We ran r2SCAN on the calcium cobalt boride CaCo12B6 [R-3m, No. 166] and found that its volume is 9.8 Å³/atom.

We ran r2SCAN on Ni2PtSi [Fmmm] and found that its volume is 11.9 Å³/atom.